1. ZrSnO4 [Pmmm, no. 47], (0 1 0) face: r²SCAN (remark: may be polar) surface formation energy 1.3 J/m2
2. Mo4C3 [C2/m, no. 12], (2 0 1) face: LDA surface formation energy 2.3 J/m2
3. ordered Zr0.5Ti0.5O2 [P2/c, no. 13], (1 1 -1) face: r2SCAN+rVV10 surface formation energy 1.2 J/m2
4. K2NaAlH2F4 [I4/mmm], (110) surface: r2SCAN+rVV10 surface formation energy 0.6 J/m2
5. Li2MgGa4 [P6_3/mmc, no. 194], (21-30) face: r²SCAN surface formation energy 0.8 J/m2
6. Ba3Sc4O9 [R-3], (01-15) surface: r²SCAN surface formation energy 1.2 J/m2
7. Nb19Ge5 [P-3, no. 147], (11-21) face: r²SCAN surface formation energy 2.3 J/m2
8. AgCd2InS4 [I-4, no. 82], (1 0 3) face: r2SCAN+rVV10 surface formation energy 0.7 J/m2
9. Sr2GeI2 [P21/m], (001) surface: r2SCAN+rVV10 surface formation energy 0.3 J/m2
10. Cs3VSe4 [Pnma, no. 62], (0 1 0) face: r²SCAN surface formation energy 0.2 J/m2
11. InAl2Sb3 [Imm2, no. 44], (0 1 0) face: r2SCAN+rVV10 surface formation energy 0.7 J/m2
12. Cs2Al2OSe3 [P-1, no. 2], (1 0 0) face: r²SCAN surface formation energy 0.1 J/m2